Calculated properties

Calculations on the gas-phase reaction [MgH2]2 → 2 MgH2 with a collision-limit estimate on ωB97M(2)//PBE0-D3(BJ) (remark: not checked against measurements) yield a log10 of the upper-bound first-order rate constant (s⁻¹) in the high-pressure limit at 200 °C of 1.8, a log10 of the upper-bound first-order rate constant (s⁻¹) in the high-pressure limit at 300 °C of 4.3 and a log10 of the upper-bound first-order rate constant (s⁻¹) in the high-pressure limit at 400 °C of 5.9.

With a collision-limit estimate on ωB97M-V//PBE0-D3(BJ), we obtain for the gas-phase reaction Si(NMe2)3(dmp) → Si(NMe2)3 + dmp (dmp: 3-dimethylaminopropyl) (remark: not checked against measurements) a log10 of the upper-bound first-order rate constant (s⁻¹) in the high-pressure limit at 200 °C of -20.6, a log10 of the upper-bound first-order rate constant (s⁻¹) in the high-pressure limit at 300 °C of -13.1 and a log10 of the upper-bound first-order rate constant (s⁻¹) in the high-pressure limit at 400 °C of -7.9.

With a collision-limit estimate on PBE0-D3(BJ), we obtain for the gas-phase reaction ZrF3(OH) → ZrF2(OH) + F (remark: not checked against measurements) a log10 of the upper-bound first-order rate constant (s⁻¹) in the high-pressure limit at 200 °C of -53.0, a log10 of the upper-bound first-order rate constant (s⁻¹) in the high-pressure limit at 300 °C of -40.8 and a log10 of the upper-bound first-order rate constant (s⁻¹) in the high-pressure limit at 400 °C of -32.2.

Calculations on the gas-phase reaction ZrBr(OMe)3 → Zr(OMe)3 + Br with a collision-limit estimate on CCSD(T)//PBE0-D3(BJ) (remark: not checked against measurements) yield a log10 of the upper-bound first-order rate constant (s⁻¹) in the high-pressure limit at 200 °C of -30.4, a log10 of the upper-bound first-order rate constant (s⁻¹) in the high-pressure limit at 300 °C of -22.0 and a log10 of the upper-bound first-order rate constant (s⁻¹) in the high-pressure limit at 400 °C of -16.1.

With a collision-limit estimate on PBE0-D3(BJ), we obtain for the gas-phase reaction TaCl4(NH2) → TaCl4 + NH2 (remark: not checked against measurements) a log10 of the upper-bound first-order rate constant (s⁻¹) in the high-pressure limit at 200 °C of -19.4, a log10 of the upper-bound first-order rate constant (s⁻¹) in the high-pressure limit at 300 °C of -12.8 and a log10 of the upper-bound first-order rate constant (s⁻¹) in the high-pressure limit at 400 °C of -8.2.

With a collision-limit estimate on ωB97M(2)//PBE0-D3(BJ), we obtain for the gas-phase reaction [In(OiPr)]2 → 2 In(OiPr) (remark: not checked against measurements) a log10 of the upper-bound first-order rate constant (s⁻¹) in the high-pressure limit at 200 °C of 2.6, a log10 of the upper-bound first-order rate constant (s⁻¹) in the high-pressure limit at 300 °C of 5.6 and a log10 of the upper-bound first-order rate constant (s⁻¹) in the high-pressure limit at 400 °C of 7.7.

With a collision-limit estimate on r2SCAN-D4//PBE0-D3(BJ), we obtain for the gas-phase reaction AuCl(NMe3) → AuCl + NMe3 (remark: not checked against measurements) a log10 of the upper-bound first-order rate constant (s⁻¹) in the high-pressure limit at 200 °C of -5.3, a log10 of the upper-bound first-order rate constant (s⁻¹) in the high-pressure limit at 300 °C of -1.2 and a log10 of the upper-bound first-order rate constant (s⁻¹) in the high-pressure limit at 400 °C of 1.6.

With a collision-limit estimate on r2SCAN-D4//PBE0-D3(BJ), we obtain for the gas-phase reaction LaCl3(SMe2) → LaCl3 + Me2S (remark: not checked against measurements) a log10 of the upper-bound first-order rate constant (s⁻¹) in the high-pressure limit at 200 °C of 7.2, a log10 of the upper-bound first-order rate constant (s⁻¹) in the high-pressure limit at 300 °C of 9.1 and a log10 of the upper-bound first-order rate constant (s⁻¹) in the high-pressure limit at 400 °C of 10.5.